Computed values

According to r2SCAN on r2SCAN+rVV10 geometries, a surface Cu atom (bonded to 9 Cu, and to O of the adsorbate; 0.1 Å above the adsorbate-free surface's top heavy atom) beside intact adsorbed acetic acid on Cu(111) (clean surface) (coverage 1.14 per nm²) has a Cu Bader charge (ground state) of 0.18 e and a Bader charge of Cu with the core hole (hole charge included) of 0.68 e.